Computed values

Ca3UO6 (R-3) by r2SCAN → U 6d orbital occupancy per atom 1.8, centre of gravity of the occupied U 6d states with respect to the top of the valence band -2.83 eV, U 5f orbital occupancy per atom 2.5, centre of gravity of the occupied U 5f states with respect to the top of the valence band -1.55 eV, O 2p orbital occupancy per atom 4.9, centre of gravity of the occupied O 2p states with respect to the top of the valence band -1.62 eV
Y4RuAl (#15) by r2SCAN → L* 75, a* 1, CIELAB b* 0.00, colour coordinate C* (CIELAB) 1